Computed values

tetragonal NaAgAl2Te4 (I-4) was studied in r2SCAN+rVV10, where its d_NN(Al–Te) equals 2.61 Å, its d_NN(Ag–Te) equals 2.84 Å and its d_NN(Na–Te) equals 2.97 Å.
Within r2SCAN, La2Y2Ge2O (I4/mmm) is found to have a d_NN(Y–O) of 2.28 Å, a d_NN(La–O) of 2.95 Å and a d_NN(Y–Ge) of 3.10 Å.
Within r2SCAN, monoclinic Ti6VMn2 (C2/m) is found to have a d_NN(V–Mn) of 2.54 Å and a d_NN(Ti–Mn) of 2.70 Å.
cubic Ni4SnSb12 (Im-3) was studied in r2SCAN, where its d_NN(Ni–Sb) equals 2.59 Å and its d_NN(Sn–Sb) equals 3.42 Å.
monoclinic K3Pm2BiSe6 (C2/m) was studied in r2SCAN+rVV10, where its d_NN(Pm–Se) equals 2.95 Å, its d_NN(Bi–Se) equals 2.96 Å and its d_NN(K–Se) equals 3.28 Å.
Within r2SCAN, trigonal ScMgB (P-3m1) is found to have a shortest B–B distance of 1.83 Å, a d_NN(Sc–B) of 2.50 Å and a shortest Mg–Mg distance of 3.17 Å.
hexagonal Rh6ZnAs4 (P-6m2) was studied in r2SCAN, where its d_NN(Rh–As) equals 2.37 Å and its d_NN(Rh–Zn) equals 2.91 Å.
Within r2SCAN, Zr5N6 (C2/m) is found to have a d_NN(Zr–N) of 2.18 Å.
monoclinic Ac2SnBr8 (C2/m) was studied in r2SCAN+rVV10, where its d_NN(Sn–Br) equals 2.97 Å and its d_NN(Ac–Br) equals 3.04 Å.
rhombohedral PdPt4Te8 (R-3m) was studied in r2SCAN+rVV10, where its d_NN(Pt–Te) equals 2.68 Å and its d_NN(Pd–Te) equals 2.80 Å.
Within r2SCAN, monoclinic Sr2Mn2P2N (C2/m) is found to have a d_NN(Mn–N) of 1.89 Å, a d_NN(Mn–P) of 2.38 Å and a d_NN(Sr–N) of 2.70 Å.
PrPdIn2 (I4mm) was studied in r2SCAN, where its d_NN(Pd–In) equals 2.78 Å and its d_NN(Pr–Pd) equals 3.11 Å.
hexagonal Tc6PdPt (P-6m2) was studied in r2SCAN, where its shortest Tc–Tc distance equals 2.60 Å, its d_NN(Tc–Pd) equals 2.75 Å and its d_NN(Tc–Pt) equals 2.75 Å.
orthorhombic Sr6Mg5In (Cmmm) was studied in r2SCAN, where its d_NN(Sr–In) equals 3.54 Å and its d_NN(Sr–Mg) equals 3.57 Å.
Within r2SCAN, orthorhombic Sr2Rh4Sn3 (Cmce) is found to have a d_NN(Rh–Sn) of 2.63 Å and a d_NN(Sr–Rh) of 2.98 Å.
Within r2SCAN+U, trigonal La3Ga2CrO9 (P-3m1) is found to have a d_NN(Cr–O) of 1.94 Å, a d_NN(Ga–O) of 1.94 Å and a d_NN(La–O) of 2.73 Å.
trigonal Ca3Pt9B2As (P-3m1) was studied in r2SCAN, where its d_NN(Pt–B) equals 2.08 Å, its d_NN(Pt–As) equals 2.51 Å and its d_NN(Ca–Pt) equals 2.88 Å.
Within r2SCAN, hexagonal YbGaAl (P6_3/mmc) is found to have a d_NN(Ga–Al) of 2.56 Å and a d_NN(Yb–Al) of 3.13 Å.
cubic Mo3Fe2N (P4_132) was studied in r2SCAN, where its d_NN(Mo–N) equals 2.10 Å and its shortest Fe–Fe distance equals 2.48 Å.
Within r2SCAN, orthorhombic Y3CuGe2 (Pnma) is found to have a d_NN(Cu–Ge) of 2.51 Å, a d_NN(Y–Cu) of 2.82 Å and a d_NN(Y–Ge) of 2.96 Å.
Within r2SCAN, orthorhombic Ca2Pt3 (Cmce) is found to have a shortest Pt–Pt distance of 2.63 Å and a d_NN(Ca–Pt) of 2.99 Å.
Within r2SCAN, monoclinic Pd8As2S (C2/m) is found to have a d_NN(Pd–As) of 2.40 Å and a d_NN(Pd–S) of 2.49 Å.
Within r2SCAN, Ga3Ge (Pm-3m) is found to have a shortest Ga–Ga distance of 2.95 Å and a d_NN(Ga–Ge) of 2.95 Å.
orthorhombic MgAgAl (Imma) was studied in r2SCAN, where its d_NN(Ag–Al) equals 2.66 Å and its d_NN(Mg–Al) equals 3.08 Å.